Calculated properties

[mTASK] zinc tungstate in P2/c, #13, Sc substituting for Zn, 25% Sc: total spin moment ms of the cell = 1 μB, largest local magnetic moment (spin contribution) = 0.438 μB
[r2SCAN] Fe3Al2Si in P-3m1, In substituting for Si, 1 in 9 (remark: doubtful): ΔE_sub = 1.69 eV
[PBEsol] URhGa in P-62m, #189, Pb substituting for Ga, 11.1% Pb: unit-cell parameter a = 6.800 Å, unit-cell edge length c = 4.061 Å, mean dopant-site bond length (CN = 12) = 3.018 Å, volume change per atom = 2.268 %
[MACE-MPA-0 (machine-learned potential)] ordered CrS1.5Se0.5 in P3m1, #156, neutral antisite Se on the Cr sublattice (next to 3 S and 3 Se), 24-atom cell, from the pure elements (remark: doubtful: it includes the strain energy of another functional's geometry): formation energy E_f = 4.43 eV
[PET-OMat-S (machine-learned potential)] ScZrSi in P-62m, #189, neutral Zr vacancy defect, 27-atom cell, from the pure elements: formation energy E_f = 2.75 eV
[r2SCAN] L10 VPt, (101) surface, 11.0 Å film: average nearest-neighbour interatomic distance = 2.615 Å, film thickness t from the outermost nuclear positions = 8.789 Å, minimum interatomic distance = 2.580 Å
[r2SCAN] ZrRhZnIn in F-43m, #216, (110) surface, 6.9 Å film: calculated band-gap energy = 0.00 eV
[HSE06] BiAs3 in R-3m, (0001) surface, 3.7 Å film: calculated band-gap energy = 1.40 eV
[HSE06] YPtSn in P31m, #157: DOS within ~0.4 eV of EF = 0.269 states/eV per atom
[HSE06] Sn3Se3S, neutral Sn vacancy (next to 1 S and 3 Se) in a sheet, 28-atom cell (remark: doubtful): valence band maximum below the vacuum level = 5.19 eV
[r2SCAN] ZrRhCuSi2 in I-4m2, #119, Au substituting for Cu, 1 in 5: unit-cell parameter a = 3.809 Å, unit-cell edge length c = 10.32 Å, mean dopant-site bond length (CN = 8) = 2.600 Å, volume change per atom = 1.804 %
[r2SCAN] Zr2Nb2WC5 in Cm: unit-cell parameter a = 5.564 Å, unit-cell parameter b = 3.213 Å, unit-cell edge length c = 13.21 Å
[PET-OMAD-S (machine-learned potential)] Mg2YCu2Ge2 in R-3m, Sn substituting for Ge, 1 in 8: ΔE_sub = 0.48 eV
[PET-OMat-S (machine-learned potential)] α-magnesium sesquicarbide, (100) surface, 15.8 Å film: surface energy σ = 1.25 J/m2
[HSE06] Rh2ZnGe in P4/mmm, (110) surface, 4.2 Å film: electron work function = 4.72 eV
[r2SCAN] ordered SrNa2Se0.5S1.5 in Cm, #8: conduction-band effective mass = 0.29 m_0
[PBEsol] PbSbO2I in P2_1/m, #11, (010) surface, 10.6 Å film: valence band maximum below the vacuum level = 5.47 eV
[RS-DDH] ordered In0.125Al0.875N in Pm, #6, As substituting for N (site 5 of 8), 1 in 16: calculated max. energy gap near EF = 3.169 eV, calculated ε(lowest unoccupied) − ε(highest occupied) = 3.169 eV
[HSE06] CaY2Cu in P4/mmm, #123, neutral Cu vacancy defect, 32-atom cell: DOS within ~0.4 eV of EF = 0.807 states/eV per atom
[HSE06] 2H-YCuO2, (11-20) surface, 3.5 Å film: average nearest-neighbour interatomic distance = 1.876 Å, film thickness t from the outermost nuclear positions = 2.007 Å, minimum interatomic distance = 1.798 Å
[N12-SX] HgIn4P4S in R3m, #160, (11-20) surface, 4.2 Å film: calculated smallest direct gap = 2.619 eV
[PBEsol] scheelite-type lutetium orthovanadate, Gd substituting for Lu, 1 in 4: unit-cell parameter a = 4.976 Å, unit-cell edge length c = 11.03 Å, mean dopant-site bond length (CN = 8) = 2.363 Å, volume change per atom = 1.721 %
[MACE-MPA-0 (machine-learned potential)] Ti2PtAl3 in P6_3/mmc, #194: V/N = 15.9 Å^3/atom
[HSE06] UNi4Zn in F-43m, Ga substituting for Zn, 1 in 4: ΔE_sub = -0.36 eV